Compound; Space group; Method; NiCu₄–NiAg₄ mixing energy (I4/m endmembers as reference) [meV/atom]
monoclinic NiCu₃Ag intermetallic; Cm, No. 8; RPA@r2SCAN; 46.90